Crystal	Symmetry	System	experimental value	Theory	Surface formation energy [J m-2]
(111) cobalt metal surface	No. 225	8.0 Å slab	Co (Fm-3m): mean surface energy = 2.282 J/m² (high temperature, near melting point)	PBEsol	2.41